Computed values

## OH-terminated amorphous SiO₂ (4.1 OH nm⁻²), reaction O-H* + Ru(EtCp)(dmpd) → O-Ru(EtCp)* + Hdmpd (Ru(EtCp)(dmpd) = (2,4-dimethylpentadienyl)(ethylcyclopentadienyl)ruthenium) at a full inhibitor layer of bis(dimethylamino)dimethylsilane (bound by SiMe2(NMe2)2 + H* → SiC4H12N* + C2H7N; 2.1 per nm²), in-plane cell area 1.45 nm²
rev-vdW-DF2//r2SCAN+rVV10 results
remark: not checked against measurements; one patch of a glass that a learned potential made; the slab has a lower form
transition-state energy (relative to the separated reactants): 0.56 eV
activation barrier (from the adsorbed state): 1.33 eV
shift of the transition-state energy by the inhibitor (inhibited less uninhibited surface, each at its best site): 1.07 eV
reaction energy (from the separated reactants to the adsorbed products): 0.41 eV
reaction energy (from the separated reactants to the separated products): 1.80 eV

## freestanding Hf₀.₅Zr₀.₅O₂ membrane with (001) faces and 6 cation layers, derived from the polar oIII polymorph (Pca2_1), polar axis along c, alternating Hf and Zr planes, 1 OH⁻ adsorbed on the positive surface and 1 H⁺ on the negative surface per 26 Å² cell
r2SCAN on r2SCAN+rVV10 geometries results
remark: not checked against measurements; sensitive to the arrangement of H
vacuum level at the polarization's positive face minus that at its negative face: 0.13 eV

## magnesium monoxide in Fm-3m, B dopant on a Mg site next to a Ti dopant on a Mg site, charge +2, C1 but nearly Cs symmetry, local vibrational mode: the 2nd highest of 4
HSE06 at r2SCAN's lattice results
remark: its lab check passed, but had no case like this
harmonic wavenumber: 1180 cm-1

## MoCoB in Pnma, r2SCAN cell and atomic positions, with c > a > b
r2SCAN with spin–orbit coupling + Boltzmann transport with a constant relaxation time results
remark: the same calculation in r2SCAN missed its lab check on Hall coefficients for a constant mean free path
ordinary weak-field Hall coefficient at 295 K (negative if electron-like) (field along a): 9.78 ×10⁻¹⁰ m³/C
ordinary weak-field Hall coefficient at 295 K (negative if electron-like) (field along b): 14.8 ×10⁻¹⁰ m³/C
ordinary weak-field Hall coefficient at 295 K (negative if electron-like) (field along c): -6.06 ×10⁻¹⁰ m³/C
ordinary weak-field Hall coefficient at 295 K (negative if electron-like) (averaged over directions): 6.17 ×10⁻¹⁰ m³/C

## Ru(acac)2(CO)2 adsorbed on Ru(0001) precovered with 5.7 NH per nm², 1.59 nm² cell, acac: acetylacetonate
r2SCAN+rVV10//rev-vdW-DF2 results
remark: the same calculation in rev-vdW-DF2 missed its lab check on clean surfaces
adsorption energy (negative if bound): -2.83 eV
change in adsorption energy from the clean surface (positive if weaker): 0.87 eV

## a-InGaZnO (In:Ga:Zn = 2:2:1), Ga atom (bonded to 5 O; 3.28 Å from the defect) at interstitial H (charge -1; as H on metal; nearest metals In at 1.9 Å, In at 1.9 Å, Zn at 3.0 Å, Ga at 3.3 Å and In at 3.4 Å)
r²SCAN results
remark: such values missed their lab check; a learned potential made the glass; usually not the lowest form at this charge; the sign means little, as η is near 1
quadrupole coupling C_Q of ⁷¹Ga: -18.5 MHz
field-gradient asymmetry η: 0.92

## Si(111) with one H on each top Si atom, etch step (*Si)2SiBr2 + Br(g) → (*Si)SiBr3 + *Si• (Br• breaking the Si-Si back bond; once the site has reacted with 1 HBr), 1.15 nm² slab cell
RPBE//r2SCAN+rVV10 results
remark: not checked against measurements; the path was followed in a higher electronic state; without the halogen atom's spin-orbit coupling
reaction energy (from the separated reactants to the product): -0.74 eV

## gas-phase dissociative ionization e⁻ + Rh(hfac)(cod) → Rh(cod)⁺ + hfac + 2 e⁻, cod: 1,5-cyclooctadiene, hfac: hexafluoroacetylacetonato
B2GP-PLYP-D3(BJ)//ωB97X-D3(BJ) results
remark: not checked against measurements
thermochemical threshold energy at 0 K: 10.93 eV

## aqueous conversion of [Ga(C2H8N2)2(H2O)2]³⁺ (octahedral, singlet, ligand bound by 4 amine N) to [Ga(C2H8N2)(C2H9N2)(OH)(H2O)2]³⁺ (octahedral, singlet, ligand bound by 3 amine N, protonated at amine N), balanced by liquid water; ligand, in any protonation state: ethylenediamine
LC-ωPBE-D3(BJ)/SMD//B3LYP-D4 with no outer waters results
remark: not checked against measurements
standard Gibbs energy change at 25 °C: 23.0 kJ/mol

## an O vacancy near the interface of amorphous HfO2 on amorphous InGa3Zn2O8, 1.7 Å into the amorphous InGa3Zn2O8 from interface 2, at a site bonded to 2 Ga + 1 In + 1 Zn
TASK results
remark: one site in one model; a metastable level in HSE06; includes a wider rearrangement of the stack; not converged with the cell's size; the same calculation in HSE06 missed its lab check
transition level above valence band of amorphous InGa3Zn2O8 (+1/0): 1.00 eV

## Sn_Ta substitutional defect in amorphous Cu₅₀Ta₅₀, averaged over sites
PBEsol on r2SCAN geometries results
remark: not checked against measurements; a learned potential made the glass; only 2 sites gave a value
substitution energy (against bulk Sn and bulk Ta): 0.09 eV

## bare Cu(111) surface versus a methylated amorphous SiO₂ surface used to model SiOCH, with 2.8 Si-CH₃ and 1.4 OH per nm², initial uptake of tris(dimethylamino)silane with no inhibitor, at 10 Pa precursor
transition-state theory on optB88-vdW//r2SCAN+rVV10 (no better than guessing on published processes) results
remark: r2SCAN+rVV10 missed its lab check on sticking probabilities; first steps on ideal surfaces, not a film's selectivity; one patch of a glass that a learned potential made; the slab may have a lower form; this approach missed its lab check on selectivity; uptake on Cu(111) may be too high; uptake on SiOCH may be too high
log10 of the uptake rate on Cu(111) over that on SiOCH (150 °C): 1.8
log10 of the uptake rate on Cu(111) over that on SiOCH (250 °C): 2.4
log10 of the uptake rate on Cu(111) over that on SiOCH (350 °C): 2.2